Calculations on monoclinic ordered Cs$_{0.5}$Rb$_{0.5}$LiMgO$_{2}$ (space group Cm, #8) with r2SCAN yield a mean interatomic distance between cesium and its 20 nearest neighbouring atoms of 3.390 angstrom and a mean interatomic distance between rubidium and its 20 nearest neighbouring atoms of 3.352 angstrom.